Q: What does PBE+D3(BJ) give for W2Ta2S3Se5 (space group P3m1)?
A: The density of states within about 0.4 eV of the Fermi level is 0.358 states/eV per atom.

Task: estimate the r2SCAN result for α-CTa2 (under biaxial strain of +2.4% in the (0001) plane) (remark: doubtful: it includes the strain energy of another functional's geometry).
Answer: energy relative to the unstrained cell 15.97 meV/atom

Q: What does MACE-MPA-0+D3(BJ) (machine-learned potential) give for ordered Hf0.25Zr0.75O2 (space group Pmmm)?
A: The volume is 13.0 Å³/atom.

Q: What does PBE+U give for Mn3Ni4O12Sr (space group Im-3)?
A: The magnetic moment is 0.75 μB/atom.

Task: estimate the PBE result for NbWSi4 (space group Amm2).
Answer: density of states within about 0.2 eV of the Fermi level 0.601 states/eV per atom

Task: estimate the PBE result for NbO8RuW2 (space group Cmmm) (at 6 GPa).
Answer: volume 11.1 Å³/atom

Task: estimate the PBE result for AsCrO4 (space group I-4).
Answer: volume 17.5 Å³/atom

Task: estimate the LDA result for InLi2Si (space group P6_3/mmc) (at 2 GPa).
Answer: density of states within about 0.2 eV of the Fermi level 0.484 states/eV per atom